Simulation summary

compound; symmetry; functional; energy of mixing from BeZnTe2 and BeZnSe2 in the R3m structure [meV/atom]
BeZnTeSe; #1; MACE-MPA-0 (machine-learned potential); 42.01